{"compound": "HfZrO4", "space_group": "Pc", "system": "Ga on Hf's site next to Ta on Hf's site, an ordered alloy", "method": "hybrid DFT (HSE06)", "remark": "the host may rearrange around Ga_Hf–Ta_Hf(+2)", "ε(2+/1+) − Ev [eV]": 0.40, "Ec − ε(2+/1+) [eV]": 5.18}